Simulation summary

formula & symmetry & case & theory & surface energy [J/m2] \\
\hline
Tl8S3I2 & C2/m & (100) surface & r2SCAN+rVV10 & 0.21 \\